DFT results

amorphous SiO2 surface bearing 4.1 OH groups per nm², tetraisopropoxohafnium adsorbed on a full inhibitor layer of (dimethylamino)trimethylsilane (bound by SiMe3(NMe2) + H* → SiC3H9* + C2H7N; 2.8 per nm²), slab cell with a surface area of 1.45 nm² by transition-state theory on rev-vdW-DF2//r2SCAN+rVV10 (remark: not checked against measurements; one patch of a glass that a learned potential made; the slab has a lower form; with estimated vibrations) => log10 of the rate constant for non-dissociative desorption in s⁻¹ at 150 °C 12.1